Simulation summary

ωB97M-V//ωB97X-D3(BJ) gives gaseous Mn(SiH3)(CO)4 (name: tetracarbonyl(silyl)manganese) (remark: not checked against measurements; the double hybrid and the other functionals disagree) a vertical electron affinity of 2.02 eV. B2GP-PLYP-D3(BJ)//ωB97X-D3(BJ) predicts that gaseous TiF3(NH3) (name: amminetrifluorotitanium) (remark: not checked against measurements; this method's vertical and adiabatic electronic energies are in an impossible order, so at least one is poor) has a vertical electron affinity of 0.10 eV. r2SCAN-D4//ωB97X-D3(BJ) predicts that gaseous TaH2 (name: tantalum dihydride) (remark: not checked against measurements; a ground state's spin is unsure; not a one-electron transition, so may not be a spectrum's first strong band; this method's vertical and adiabatic electronic energies are in an impossible order, so at least one is poor) has a vertical electron affinity of 0.84 eV.